PBE predicts that monoclinic ordered Sc0.25Ga0.25Al0.5N (Pm) (-0.8% biaxial strain in the (001) plane) has a static dielectric constant ε0 of 11.

r²SCAN predicts that trigonal ordered In0.25Sc0.25Al0.5N (P3m1) (at 6 GPa) has a static dielectric constant ε0 of 10.

PBEsol gives 2H-zinc monoselenide (-0.75% biaxial strain in the (0001) plane) (remark: doubtful) a static dielectric constant ε0 of 10. Measurements on unstrained ZnSe (zincblende, F-43m) find a static permittivity of 9.2.

r²SCAN predicts that Sc3InGa2N6 (P3m1) (-3.6% biaxial strain in the (0001) plane, other dimensions held) has a static dielectric constant ε0 of 32.

PBEsol gives rhombohedral ordered InGa0.5Al0.5O3 (R3) a static dielectric constant ε0 of 13.

PBEsol gives hexagonal AlInO3 (P6_3/mmc) (on the lattice of ScInO3) a static dielectric constant ε0 of 16.

PBE+D3(BJ) predicts that WMoS4 (P-6m2) (-1.2% uniaxial strain along [11-20]) has a static dielectric constant ε0 of 12.

PBE gives wurtzite magnesium monoxide (P6_3mc) (+3.6% shear strain between [1-100] and [0001]) a static dielectric constant ε0 of 6. As measured, unstrained MgO (phase not stated) has a static permittivity of 9.6 (77 K, microwave, typical value).

PBEsol gives rhombohedral Sr2BiTaO6 (R-3) a static dielectric constant ε0 of 122.

PBE predicts that hexagonal gallium mononitride (P6_3/mmc) (remark: doubtful) has a static dielectric constant ε0 of 79. As measured, GaN (wurtzite, P63mc) has a static permittivity of 9.

PBE predicts that cubic zinc monosulfide (+1% uniaxial strain along [110]) has a static dielectric constant ε0 of 9. In the lab, unstrained ZnS (sphalerite, F-43m) shows a static permittivity of 8.3 (at 10^12 Hz).

PBEsol predicts that rutile-type zirconium(IV) oxide has a static dielectric constant ε0 of 36. When ZrO2 (phase not stated) is measured, the static permittivity is 25.

PBE+D3(BJ) predicts that alpha-anhydrous magnesium chloride (R-3m) has a static dielectric constant ε0 of 5.

r²SCAN predicts that trigonal ordered Ga0.5Al0.5P (P3m1) has a static dielectric constant ε0 of 10.

PBE predicts that tetragonal zirconium(IV) silicate (I-4m2) has a static dielectric constant ε0 of 36. Measurements on ZrSiO4 (phase not stated) find a static permittivity of 12.5 (approximate value).

PBE+D3(BJ) predicts that AgInCl4 (C2/m) has a static dielectric constant ε0 of 7.